Calculated properties

Na2IrF6 (P-31m), neutral Na vacancy, 27-atom cell, from the pure elements / r2SCAN+D3(BJ)-ATM / defect formation energy 4.30 eV
monoclinic Hf$_{2}$TiGeO$_{8}$ (No. 3), neutral germanium on the hafnium site (Ge$_{Hf}$) (site 2 of 2), 36-atom cell, from the pure elements / r2SCAN+D3(BJ)-ATM (remark: doubtful: it includes the strain energy of another functional's geometry) / defect formation energy 6.39 eV
tetragonal BaSr$_{3}$Pd intermetallic (No. 107), neutral strontium vacancy (V$_{Sr}$) (9-fold site), 25-atom cell, from the pure elements / r2SCAN+SOC (remark: doubtful: it includes the strain energy of another functional's geometry) / defect formation energy 1.29 eV
ZrIrPdAl (F-43m), neutral Zr-on-Pd antisite, 32-atom cell, from the pure elements / r2SCAN+rVV10 (remark: doubtful: it includes the strain energy of another functional's geometry) / defect formation energy 1.20 eV
rhombohedral PtNi$_{3}$GeSi$_{3}$ (No. 146), neutral germanium vacancy (V$_{Ge}$), 32-atom cell, from the pure elements / r2SCAN+SOC (remark: doubtful: it includes the strain energy of another functional's geometry) / defect formation energy -1.52 eV
tetragonal Ti$_{3}$MoNi$_{2}$ intermetallic (No. 123), neutral titanium vacancy (V$_{Ti}$) (next to 8 Ni and 6 Ti), 24-atom cell, from the pure elements / MACE-MPA-0 (machine-learned potential) / defect formation energy 2.14 eV
cubic CuGa$_{5}$O$_{8}$ (copper gallium oxide) (No. 216), neutral hydrogen in an interstitial position (H$_{i}$), 28-atom cell, from the pure elements / SevenNet-l3i5 (machine-learned potential) / defect formation energy 0.62 eV
monoclinic Mg$_{3}$VO$_{4}$ (magnesium vanadium oxide) (No. 13), neutral vanadium on the magnesium site (site 2 of 3), 32-atom cell, from the pure elements / r²SCAN / defect formation energy 1.62 eV
monoclinic ordered Sn$_{0.5}$Ge$_{0.5}$S$_{0.25}$Te$_{0.75}$ (No. 6), neutral tin vacancy (V$_{Sn}$) (2-fold site), 32-atom cell, from the pure elements / r²SCAN (remark: doubtful: it includes the strain energy of another functional's geometry) / defect formation energy 1.49 eV
monoclinic NaCu$_{2}$H$_{2}$Se$_{2}$O$_{10}$ (No. 12), neutral oxygen vacancy (V$_{O}$) (site 1 of 4), 34-atom cell, from the pure elements / r²SCAN / defect formation energy 2.88 eV
ZrTi2Sn2S10 (P3m1), neutral Li interstitial, 45-atom cell, from the pure elements / HSE06+D3(BJ) (remark: doubtful: it includes the strain energy of another functional's geometry) / defect formation energy -1.93 eV
orthorhombic NbRu$_{3}$Ni$_{2}$Al$_{4}$ intermetallic (No. 38), neutral aluminum vacancy (V$_{Al}$) (next to 6 Al, 2 Ni and 6 Ru), 40-atom cell, from the pure elements / r²SCAN / defect formation energy 3.42 eV
Cd3Hg3S4Te2 (P3m1), neutral Hg vacancy (site 3 of 3), 48-atom cell, from the pure elements / optPBE-vdW / defect formation energy 0.53 eV
trigonal Pd$_{2}$SbTe$_{3}$ (No. 147), neutral palladium on the antimony site (Pd$_{Sb}$), 36-atom cell, from the pure elements / HSE (remark: doubtful: it includes the strain energy of another functional's geometry) / defect formation energy 0.07 eV
orthorhombic AuAg$_{14}$Bi intermetallic (No. 38), neutral silver vacancy (V$_{Ag}$) (site 3 of 7), 32-atom cell, from the pure elements / GGA-PBEsol / defect formation energy 0.77 eV
LaFe2Ga9 (P6/mmm), neutral Ga interstitial, 24-atom cell, from the pure elements / vdW-DF-C09 (remark: doubtful: it includes the strain energy of another functional's geometry) / defect formation energy 1.51 eV
tetragonal FeCoHfSi$_{2}$ (iron cobalt hafnium silicide) (No. 119), neutral silicon on the cobalt site (Si$_{Co}$), 25-atom cell, from the pure elements / HSE (remark: doubtful: it includes the strain energy of another functional's geometry) / defect formation energy 1.79 eV
Pt5NiGe3 (Cm), neutral Pt-on-Ge antisite (next to 1 Ni and 8 Pt), 27-atom cell, from the pure elements / HSE (remark: doubtful: it includes the strain energy of another functional's geometry) / defect formation energy 2.33 eV
hexagonal MnRhAs (manganese rhodium arsenide) (No. 186), neutral manganese on the rhodium site (Mn$_{Rh}$), 36-atom cell, from the pure elements / MACE-MPA-0 (machine-learned potential) / defect formation energy 0.50 eV
orthorhombic Ca$_{3}$MnN$_{3}$ (calcium manganese nitride) (No. 63), neutral nitrogen vacancy (V$_{N}$) (6-fold site), 56-atom cell, from the pure elements / GGA-PBEsol (remark: doubtful) / defect formation energy 3.46 eV
trigonal Y$_{3}$PdIn$_{5}$ intermetallic (No. 157), neutral indium self-interstitial (In$_{i}$), 27-atom cell, from the pure elements / r²SCAN (remark: doubtful: a label or description may not fit the structure that was computed) / defect formation energy 2.28 eV
tetragonal PdAuIn$_{4}$ intermetallic (No. 123), neutral gold on the palladium site (Au$_{Pd}$), 24-atom cell, from the pure elements / r2SCAN+D3(BJ)-ATM / defect formation energy 0.58 eV
monoclinic CsSnSb (cesium tin antimonide) (No. 12), neutral antimony vacancy (V$_{Sb}$), 36-atom cell, from the pure elements / DFT-LDA (remark: doubtful: it includes the strain energy of another functional's geometry) / defect formation energy 0.89 eV
tetragonal Nb$_{2}$Ru intermetallic (No. 139), neutral niobium vacancy (V$_{Nb}$), 27-atom cell, Ru-rich / r²SCAN / defect formation energy 1.68 eV
WAl5 (P-1), neutral Al vacancy (next to 9 Al and 3 W), 36-atom cell, W-rich / GGA-PBEsol / defect formation energy 1.06 eV
orthorhombic CdHg$_{2}$Te$_{3}$ (cadmium mercury telluride) (No. 25), neutral cadmium vacancy (V$_{Cd}$), 24-atom cell, from the pure elements / r2SCAN+SOC (remark: doubtful: it includes the strain energy of another functional's geometry) / defect formation energy 2.29 eV
tetragonal Zr$_{2}$CoAl$_{8}$ intermetallic (No. 123), neutral zirconium self-interstitial (Zr$_{i}$), 33-atom cell, from the pure elements / r²SCAN / defect formation energy 1.66 eV
monoclinic ordered SnS$_{1.75}$Te$_{0.25}$ (No. 6), neutral tin vacancy (V$_{Sn}$) (site 4 of 4), 24-atom cell, from the pure elements / r2SCAN+SOC (remark: doubtful: it includes the strain energy of another functional's geometry) / defect formation energy 3.43 eV
rhombohedral ordered Mg$_{0.25}$Cd$_{0.75}$S$_{0.25}$Te$_{0.75}$ (No. 160), neutral cadmium vacancy (V$_{Cd}$) (next to 1 S and 3 Te), 32-atom cell, from the pure elements / GGA-PBEsol / defect formation energy 2.65 eV
orthorhombic TiTaPt$_{2}$Al$_{4}$ intermetallic (No. 25), neutral aluminum vacancy (V$_{Al}$) (site 3 of 4), 32-atom cell, from the pure elements / GGA-PBEsol / defect formation energy 2.23 eV
tetragonal Ca$_{2}$ZnNSb (No. 123), neutral zinc on the calcium site (Zn$_{Ca}$), 30-atom cell, from the pure elements / MACE-MPA-0 (machine-learned potential) / defect formation energy 2.84 eV
tetragonal SrZn$_{4}$Si$_{3}$ (strontium zinc silicide) (No. 123), neutral zinc vacancy (V$_{Zn}$), 32-atom cell, from the pure elements / r²SCAN / defect formation energy 0.65 eV